Computed values

Calculations on InGaTeS [Ima2, #46] with r2SCAN (remark: doubtful: the cell and its end members may not have kept one structure) yield an E_mix (ref. InGaTe2 and InGaS2, both I4/mcm) of 24.21 meV atom⁻¹.